DFT results

Q: What does HISS give for a Ga dangling bond (backed by two As and one O) with added SH near the interface of Al2O3 on cation-terminated In0.5Ga0.5As(001) (in In0.5Ga0.5As, 0.3 Å from the lower cation-terminated In0.5Ga0.5As(001)/Al2O3 interface (no. 2)) (remark: one site in one model; its depth differs with its charge; the site was built around H, so may be tight; a lower structure may be missing; the passivant also bonds to other atoms; not checked against measurements)?
A: The free-radical SH binding energy (positive for binding), total charge -1 unchanged is 2.84 eV.

Q: What does DFT-HSE06 give for an O vacancy with added SH near the interface of amorphous SiO2 on amorphous InGaZnO4 (1.3 Å into the amorphous InGaZnO4 from interface 1) (remark: one site in one model; a lower structure may be missing; the passivant doesn't stay bonded at the defect; includes a wider rearrangement of the stack; an unsure charge correction; not checked against measurements)?
A: The E_bind(SH) (relative to the isolated radical, Fermi energy at the VBM of amorphous InGaZnO4, positive if exothermic) is 8.16 eV and the E_bind relative to a free SH radical (EF = EV + Eg/2 in amorphous InGaZnO4, positive if exothermic) is 3.75 eV.